{"formula": "AlCo3", "sg": "Pm-3m", "case": "under biaxial strain of +3% in the (001) plane", "xc": "EAM (force field)", "volume per atom [Å3/atom]": 10.1}